Computed values

ScGa$_2$Al$_3$N$_6$ [P3m1, #156] was studied in PBE, where its D$_{calc}$ equals 4.149 g/cm^3, its average distance from each atom to its closest neighbor equals 1.934 Å, its unit-cell parameter a equals 3.215 Å, its cell parameter along the c axis equals 15.62 Å and its average distance from the Sc site to its 4 nearest neighbors equals 2.050 Å.